Simulation summary

Compound & Symmetry & Theory & Result \\
\hline
In8Sb & I4/mmm & r²SCAN & resistivity times mean free path along worst axis 10.8 ×10⁻¹⁶ Ω m² \\
monoclinic La$_{6}$As$_{5}$Te & C2/m & r²SCAN+rVV10 & resistivity times mean free path along worst axis 46.5 ×10⁻¹⁶ Ω m² \\
triclinic Pd$_{2}$Cu$_{2}$Au$_{5}$ & P$\bar{1}$ & r²SCAN & resistivity times mean free path along worst axis 14.7 ×10⁻¹⁶ Ω m² \\
hexagonal ScS (scandium monosulphide) & P6$_{3}$/mmc & r²SCAN & resistivity times mean free path along worst axis 19.1 ×10⁻¹⁶ Ω m² \\
Ba2NiRh2 & Immm & r²SCAN & resistivity times mean free path along worst axis 96.4 ×10⁻¹⁶ Ω m² \\
orthorhombic Y$_{4}$Ni$_{3}$Pd & Pmm2 & r²SCAN & resistivity times mean free path along worst axis 27.7 ×10⁻¹⁶ Ω m² \\
YPd5As2 & Immm & r²SCAN & resistivity times mean free path along worst axis 21.3 ×10⁻¹⁶ Ω m² \\
tetragonal ordered In$_{3.75}$Ga$_{0.25}$Sn & P4/mmm & r²SCAN & resistivity times mean free path along worst axis 10.3 ×10⁻¹⁶ Ω m² \\
orthorhombic Ba$_{8}$InSn$_{2}$ & Immm & r²SCAN & resistivity times mean free path along worst axis 182 ×10⁻¹⁶ Ω m²; spin polarisation of current 25 % \\
orthorhombic YZr$_{2}$Sn & Cmcm & r²SCAN & resistivity times mean free path along worst axis 194 ×10⁻¹⁶ Ω m² \\
rhombohedral Sc$_{2}$MgZn$_{16}$ & R3m & r²SCAN & resistivity times mean free path along worst axis 20.0 ×10⁻¹⁶ Ω m² \\
rhombohedral Sc$_{2}$Zr$_{4}$Ti & R3m & r²SCAN & resistivity times mean free path along worst axis 35.1 ×10⁻¹⁶ Ω m²; spin polarisation of current -3 % \\